DFT results

We ran PET-OMat-S (machine-learned potential) on intermetallic ScRuNiGa (F-43m) and found that its vL (polycrystal) is 5.549 km/s, its polycrystalline shear wave velocity is 2.926 km/s and its Debye temperature from elastic wave velocities is 399.9 K.